Computed values

Task: estimate the r2SCAN+rVV10 result for amorphous In–W–O (34.5 at.% In, 3.4 at.% W and 62 at.% O) (remark: a learned potential made the glass).
Answer: electronic dielectric constant 4.51 and static dielectric constant 17.7

Task: estimate the r2SCAN+rVV10 result for amorphous In–O–Sn–Zn (31.4 at.% In, 59.5 at.% O, 3.2 at.% Sn and 5.9 at.% Zn) (remark: a learned potential made the glass).
Answer: mean Born charge (In) 3.27 e, mean Born charge (O) -2.16 e, mean Born charge (Sn) 4.03 e and mean Born charge (Zn) 2.16 e

Q: What does r²SCAN give for amorphous Ta83Hf17 oxide (remark: a learned potential made the glass)?
A: The static dielectric constant is 20.095.

Q: What does r2SCAN+rVV10 give for amorphous Al–Y–O (27.6 at.% Al, 12.4 at.% Y and 60 at.% O) (remark: a learned potential made the glass; this method failed its lab check; its conductivities tend to be low)?
A: The Allen-Feldman thermal conductivity (100 K) is 0.475 W/(m K), the Allen-Feldman thermal conductivity (150 K) is 0.700 W/(m K), the Allen-Feldman thermal conductivity (200 K) is 0.866 W/(m K), the Allen-Feldman thermal conductivity (250 K) is 0.988 W/(m K), the Allen-Feldman thermal conductivity (400 K) is 1.19 W/(m K) and the Allen-Feldman thermal conductivity (500 K) is 1.26 W/(m K).

Q: What does r2SCAN+rVV10 give for amorphous GeSbTe (atomic ratio Ge:Sb:Te = 36:31:33) (remark: a learned potential made the glass; this method failed its lab check; its conductivities tend to be low)?
A: The Allen-Feldman thermal conductivity (600 K) is 0.174 W/(m K).

Task: estimate the r2SCAN+rVV10 result for amorphous As5Sb2Te3 (remark: a learned potential made the glass; its conductivities tend to be high).
Answer: Cahill-Pohl minimum thermal conductivity at 300 K 0.30 W/(m K), Cahill-Pohl minimum thermal conductivity at high temperature 0.30 W/(m K), longitudinal speed of sound 2.52 km/s and transverse speed of sound 1.38 km/s

Task: estimate the r²SCAN result for amorphous Si–Al–B–Zn–O (18.1 at.% Si, 8.1 at.% Al, 7.8 at.% B, 3 at.% Zn and 63 at.% O) (remark: a learned potential made the glass).
Answer: static dielectric constant 5.321

Task: estimate the HSE06 result for substitutional Ge on the Zr site in amorphous ZrO2 (remark: this method missed its lab check; a learned potential made the glass).
Answer: standard deviation over sites of the vertical level above valence band (charge -1 to 0) 0.75 eV, standard deviation over sites of the vertical level above valence band (charge -1 to -2) 0.50 eV and standard deviation over sites of the vertical level above valence band (charge -2 to -1) 0.27 eV

Q: What does r2SCAN+rVV10 give for amorphous Si93Zr7 oxynitride with 20% N (remark: a learned potential made the glass; the cells have voids)?
A: The density is 2.60 g/cm³.

Q: What does r2SCAN+rVV10 give for amorphous AsTeSe (atomic ratio As:Te:Se = 50:16:34) (remark: a learned potential made the glass)?
A: The electronic dielectric constant is 10.8 and the static dielectric constant is 15.1.

Task: estimate the r2SCAN+rVV10 result for amorphous GeSiTeSe (atomic ratio Ge:Si:Te:Se = 13:18:22:47) (remark: a learned potential made the glass; its conductivities tend to be high).
Answer: Cahill-Pohl minimum thermal conductivity at 300 K 0.26 W/(m K), Cahill-Pohl minimum thermal conductivity at high temperature 0.26 W/(m K), longitudinal speed of sound 2.24 km/s and transverse speed of sound 1.22 km/s

Q: What does r2SCAN+rVV10 give for amorphous Si–B–Ti–O (17.6 at.% Si, 10.9 at.% B, 6.7 at.% Ti and 64.9 at.% O) (remark: a learned potential made the glass)?
A: The density is 2.369 g/cm³, the Young's modulus is 48.690 GPa, the mean coordination of the cations is 3.812, the mean bond length is 1.607 Å and the formation energy is -2.892 eV/atom.

Q: What does r2SCAN+rVV10 give for amorphous AgSbTeSe (atomic ratio Ag:Sb:Te:Se = 5:25:20:50) (remark: a learned potential made the glass; its conductivities tend to be high)?
A: The Cahill-Pohl minimum thermal conductivity at 300 K is 0.26 W/(m K), the Cahill-Pohl minimum thermal conductivity at high temperature is 0.27 W/(m K), the longitudinal speed of sound is 2.29 km/s and the transverse speed of sound is 1.21 km/s.

Task: estimate the r2SCAN+rVV10 result for amorphous GeSbSe (atomic ratio Ge:Sb:Se = 20:12:68) (remark: a learned potential made the glass).
Answer: harmonic heat capacity (500 K) 0.295 J/(g K) and harmonic heat capacity (600 K) 0.297 J/(g K)

Q: What does r2SCAN+rVV10 give for amorphous Sn–Ga–In–O (12.7 at.% Sn, 12.4 at.% Ga, 12.4 at.% In and 62.5 at.% O) (remark: a learned potential made the glass)?
A: The mean Born charge (Ga) is 3.00 e, the mean Born charge (In) is 3.31 e, the mean Born charge (O) is -2.07 e and the mean Born charge (Sn) is 4.07 e.

Q: What does r²SCAN give for amorphous GeS (atomic ratio Ge:S = 23:77) (remark: a learned potential made the glass)?
A: The static dielectric constant is 5.568.